With DFT (r2SCAN), we obtain for the (0 0 1) surface of monoclinic BaCO₃ (space group P2₁/m) a surface energy γ of 0.30 J/m2.
With DFT (r2SCAN), we obtain for the (1 0 2̄) surface of Ti₆CN₃ (space group P2₁/m) a surface energy γ of 2.07 J/m2.